Computed values

## LuGe2 (Cmcm)
DFT (PBEsol) results
shear modulus: 58 GPa
Young's modulus: 142 GPa

## As1 Cd2 Ge2 P3 (C2, #5), temperature: 300
Boltzmann equation in PET-MAD, on a structure that the potential relaxed and DFT didn't results
mean lattice thermal conductivity at 300 K by the Boltzmann equation in a learned potential: 9.86 W/(m K)
lattice thermal conductivity in its best direction at 300 K by the Boltzmann equation in a learned potential: 10.36 W/(m K)
lattice thermal conductivity in its worst direction at 300 K by the Boltzmann equation in a learned potential: 9.48 W/(m K)
ratio of the best direction's lattice thermal conductivity to the worst's at 300 K by the Boltzmann equation in a learned potential: 1.09
mean lattice thermal conductivity with one isotope of each element at 300 K by the Boltzmann equation in a learned potential: 10.10 W/(m K)
mean width of the phonons, as a share of their frequency, at 300 K by the Boltzmann equation in a learned potential: 0.93 %